DFT results

[PET-OMat-S (machine-learned potential)] AgCo8Nb3 (space group P3m1), at 12 GPa: cell volume per atom = 12.0 Å³ per atom
[vdW-DF-cx] ScSeF (space group C2/m): E_f = -2.76 eV atom⁻¹
[DFT (LDA)] GaZnTi (space group P6_3/mmc): D(E) averaged from about 0.2 eV below to about 0.2 eV above E_F = 0.461 states/eV per atom
[DFT (r2SCAN)] InGaZnO4 (space group R3m), -1.5% biaxial strain in the (11-20) plane: (11-20) out-of-plane strain = 1.655 %
[OFR2] CoPt6In (space group P4/mmm) (remark: not the ground state): magnetic moment per atom = 0.38 μB/atom
[vdW-DF-cx] SnGe12C3 (space group Pm): D(E) averaged from about 0.4 eV below to about 0.4 eV above E_F = 0.148 states/eV per atom
[HSE06+D3] C2N4O4Te3 (space group C2/c): calculated smallest valence-to-conduction band gap at the same k-point = 1.320 eV
[r2SCAN+SOC] Ta4B3P (space group R-3m), with the lattice vectors of Ta4C3P: calculated band gap E_g = 0.00 eV